First-principles data

Crystal & Symmetry & Case & Theory & Remark & Result \\
\hline
Cd3BeSe4 & P-43m & Cu at the Cd position (Cu_Cd) & the study of a defect in HSE06 (with r²SCAN+rVV10's lattice and size correction) & - & EA − E_VBM of the defect (HSE06) 1.01 eV; depth of the deepest CTL from the closest band edge (HSE06 hybrid functional) 1.01 eV \\
AgGaGe2Se6 & Cc & As on Ge's site & the study of a defect in HSE06 (on r²SCAN+rVV10's structures) & - & EA − E_VBM of the defect (HSE06) 1.11 eV; depth of the deepest CTL from the closest band edge (HSE06 hybrid functional) 1.05 eV; EC − ED of the dopant (HSE06) 1.05 eV \\
Be2Sn2As3P & C2 & W at the Sn position (W_Sn) & the study of a defect in HSE06 (with r²SCAN's lattice and size correction) & - & EA − E_VBM of the defect (HSE06) 1.13 eV; depth of the deepest CTL from the closest band edge (HSE06 hybrid functional) 0.25 eV \\
ZnInGeAs3 & Cm & antisite Zn on the In sublattice (Zn_In) & a hydrogen-like model (on r²SCAN+rVV10's band mass) & a hydrogen-like estimate & EA − E_VBM of the defect (HSE06) 0.05 eV; depth of the deepest CTL from the closest band edge (HSE06 hybrid functional) 0.05 eV \\
X2-Lu2SiO5 & - & Zr at the Lu position (Zr_Lu) & the study of a defect in HSE06 (with r²SCAN's lattice and size correction) & - & EA − E_VBM of the defect (HSE06) 6.18 eV; depth of the deepest CTL from the closest band edge (HSE06 hybrid functional) 0.88 eV; EC − ED of the dopant (HSE06) 0.88 eV \\
2H-WS2 & P6_3/mmc & C interstitial (C_i) & the study of a defect in HSE06 (with r²SCAN+rVV10's lattice and size correction) & - & EA − E_VBM of the defect (HSE06) 0.78 eV; depth of the deepest CTL from the closest band edge (HSE06 hybrid functional) 0.78 eV \\
GeSi2Se6 & C2/c & As on Ge's site & the study of a defect in HSE06 (on r²SCAN+rVV10's structures) & - & EA − E_VBM of the defect (HSE06) 1.28 eV; depth of the deepest CTL from the closest band edge (HSE06 hybrid functional) 0.90 eV; EC − ED of the dopant (HSE06) 1.18 eV \\
Ge3F8 & P2_1/c & As at the Ge position (As_Ge) & the study of a defect in HSE06 (with r²SCAN+rVV10's lattice and size correction) & - & EA − E_VBM of the defect (HSE06) 2.62 eV; depth of the deepest CTL from the closest band edge (HSE06 hybrid functional) 2.62 eV; EC − ED of the dopant (HSE06) 3.32 eV \\
K2PtSe2 & Immm & As at the Se position (As_Se) & the study of a defect in HSE06 (on r²SCAN+rVV10's structures) & - & EA − E_VBM of the defect (HSE06) 1.33 eV; depth of the deepest CTL from the closest band edge (HSE06 hybrid functional) 0.67 eV \\
Sc4Ti3O12 & P-1 & H interstitial (H_i) & the study of a defect in HSE06 (with r²SCAN's lattice and size correction) & - & EA − E_VBM of the defect (HSE06) 4.01 eV; depth of the deepest CTL from the closest band edge (HSE06 hybrid functional) 0.85 eV; interstitial H donor level below the CBM (HSE06) 0.85 eV; HSE06 formation energy of H_i⁺ at the VBM (H2 gas reference) -2.07 eV \\
2H-MoS2 & P6_3/mmc & Mo vacancy (V_Mo) & the study of a defect in HSE06 (with r²SCAN+rVV10's lattice and size correction) & - & EA − E_VBM of the defect (HSE06) 0.24 eV; depth of the deepest CTL from the closest band edge (HSE06 hybrid functional) 0.28 eV \\
Sr2(O2)F2 & C2/m & K at the Sr position (K_Sr) & the study of a defect in HSE06 (with r²SCAN+rVV10's lattice and size correction) & - & EA − E_VBM of the defect (HSE06) 0.98 eV; depth of the deepest CTL from the closest band edge (HSE06 hybrid functional) 0.98 eV \\
Ag2ZnSnTe3S & Cm & Ag vacancy & the study of a defect in HSE06 (with r²SCAN+rVV10's lattice and size correction) & - & EA − E_VBM of the defect (HSE06) 0.07 eV; depth of the deepest CTL from the closest band edge (HSE06 hybrid functional) 0.07 eV \\
Cu2GaAlTe4 & I-4 & Zn at the Al position (Zn_Al) & the study of a defect in HSE06 (with r²SCAN+rVV10's lattice and size correction) & - & EA − E_VBM of the defect (HSE06) 0.19 eV; depth of the deepest CTL from the closest band edge (HSE06 hybrid functional) 0.19 eV \\
DyCuW2O8 & P-1 & Nb at the W position (Nb_W) & the study of a defect in HSE06 (with r²SCAN's lattice and size correction) & 4f levels left out & EA − E_VBM of the defect (HSE06) 0.68 eV; depth of the deepest CTL from the closest band edge (HSE06 hybrid functional) 0.68 eV \\
AgCuZnSiTe4 & I-4 & Cu vacancy (V_Cu) & a hydrogen-like model (on r²SCAN+rVV10's band mass) & a hydrogen-like estimate & EA − E_VBM of the defect (HSE06) 0.04 eV; depth of the deepest CTL from the closest band edge (HSE06 hybrid functional) 0.04 eV \\
CuGe12Si16P3 & P1 & F interstitial (F_i) & the study of a defect in HSE06 (with r²SCAN's lattice and size correction) & - & EA − E_VBM of the defect (HSE06) 0.14 eV; depth of the deepest CTL from the closest band edge (HSE06 hybrid functional) 0.14 eV \\
Bi7Ta3O18 & C2/m & Zr on Bi's site & the study of a defect in HSE06 (in r²SCAN's lattice) & - & EA − E_VBM of the defect (HSE06) 2.62 eV; depth of the deepest CTL from the closest band edge (HSE06 hybrid functional) 0.97 eV; ionisation energy of the Zr donor (E_CBM − ED) from HSE06 0.97 eV \\
NaSi2N3 & Cmc2_1 & O at the N position (O_N) & the study of a defect in HSE06 (on r²SCAN's structures) & - & EA − E_VBM of the defect (HSE06) 4.67 eV; depth of the deepest CTL from the closest band edge (HSE06 hybrid functional) 1.08 eV; EC − ED of the dopant (HSE06) 1.08 eV \\